| crystal | space group | method | result |
|---|---|---|---|
| MnO₆Sb₂Se | C2/c, monoclinic | r²SCAN+U | hole mass (along b) 5.7 m_e |
| BaCsF₆Zn | Imma, orthorhombic | r²SCAN | hole mass (along b) 2.0 m_e |
| BeLi₄O₃ | Cc, monoclinic | r²SCAN | hole mass (along b) 5.2 m_e; hole mass (at 9° from the normal to the bc plane) 6.5 m_e; hole mass (at 9° from c) 46 m_e |
| BaCuFSe | P4/nmm, tetragonal | r²SCAN | hole mass (in the ab plane) 0.68 m_e |
| C₆H₉BrN₄O | P1̄, triclinic | r²SCAN+rVV10 | hole mass (along a) 1.6 m_e |
| Br₈H₂NpTl | P1̄, triclinic | r²SCAN+rVV10 | hole mass (at 7° from b) 7.6 m_e; hole mass (at 17° from [111]) 43 m_e |
| potassium thiotellurite | P2₁/c, monoclinic | r²SCAN+rVV10 | hole mass (along b) 8.9 m_e; hole mass (at 2° from the normal to the bc plane) 16 m_e; hole mass (at 2° from c) 27 m_e |
| Li₂O₆V₃ | P1, triclinic | r²SCAN+U | hole mass (along [1−1−1]) 2.1 m_e; hole mass (at 21° from the normal to the bc plane) 12 m_e |
| BrRe₃S₄ | P2₁/c, monoclinic | r²SCAN | hole mass (along a) 2.6 m_e; hole mass (along b) 13 m_e; hole mass (normal to the ab plane) 14 m_e |
| FrLa(CO3)2 | C2/c | r²SCAN | hole mass (at 13° from the normal to the ab plane) 2.4 m_e; hole mass (at 13° from a) 12 m_e; hole mass (along b) 16 m_e |
| KTlGa2I4 | P2/m | r²SCAN+rVV10 | hole mass (at 16° from the normal to the ab plane) 0.32 m_e; hole mass (at 16° from a) 0.35 m_e; hole mass (along b) 0.37 m_e |
| Ga₃Os | P4₂/mnm, tetragonal | r²SCAN | hole mass (in the ab plane) 0.74 m_e; hole mass (along c) 0.37 m_e |
| Fr₂Ga₂O₇Sb₂ | P3̄m1, trigonal | r²SCAN | hole mass (in the ab plane) 12 m_e; hole mass (along c) 29 m_e |
| ZrSnSeS3 | Pmn21 | r²SCAN+rVV10 | hole mass (along c) 0.48 m_e; hole mass (along a) 2.3 m_e; hole mass (along b) 9.9 m_e |
| CaIr₂O₁₂Sr₇ | R32, rhombohedral | r²SCAN | hole mass (in the ab plane) 2.5 m_e; hole mass (along c) 2.8 m_e |
| C₂H₈AgN₂O₄Re | P1̄, triclinic | r²SCAN+rVV10 | hole mass (at 8° from c) 1.0 m_e; hole mass (along [111]) 1.8 m_e; hole mass (at 6° from [1−10]) 36 m_e |